Calculated properties

[PBEsol] MnCoPtAl (space group #216), -0.5% (110) biaxial strain: mean atomic volume = 12.8 Å³ per atom
[PBEsol] Mg2ZnAl (space group P63/mmc): mean atomic volume = 18.9 Å³ per atom
[PBEsol] Cd3MnS3Se (space group #38): mean atomic volume = 24.6 Å³ per atom
[PET-OMAD-S (machine-learned potential)] MgGa2SnN4 (space group #42): mean atomic volume = 12.6 Å³ per atom